Simulation summary

crystal & symmetry & functional & result \\
\hline
VAlSb & P3$_1$12, No. 151 & DFT (LDA) & calculated energy band gap 0.00 eV \\
Pt2AgCu4Al3 & Cm & DFT-PBE & mean density of states in a window of roughly ±0.2 eV centred on E$_F$ 0.393 states/eV per atom \\